Computed values

Crystal; Space group; System; Functional; Remark; low-field ordinary Hall constant at 295 K for a field applied along the a direction (positive if hole-like) [×10⁻¹⁰ m³/C]; Normal Hall coefficient at 295 K in a weak magnetic field parallel to c (negative for n-type conduction) [×10⁻¹⁰ m³/C]; Directionally averaged low-field Hall coefficient R_0 at T = 295 K [×10⁻¹⁰ m³/C]
AlSrSi; #187; DFT-r2SCAN optimised crystal structure; LAK + Boltzmann transport with a constant mean free path; "the same calculation in r2SCAN missed its lab check; the mean Hall coefficient's sign depends on the scattering that is assumed"; 1.05; -2.84; -0.247
beta-MgAgSb; P4/nmm; r2SCAN structure; r2SCAN + SOC + Boltzmann transport with a constant relaxation time; the same calculation in r2SCAN missed its lab check on Hall coefficients for a constant mean free path; 12.1; -7.69; 5.53